First-principles data

rev-vdW-DF2 predicts that tetragonal C12H36Br2P4Tc (No. 121) (at 3 gigapascals) has an electronic DOS in a window of about ±0.4 eV centered on the Fermi energy of 0.062 states/eV per atom, a spin polarization ratio near the Fermi energy of -65.48 % and a maximum atom-resolved spin moment of 0.767 Bohr magnetons.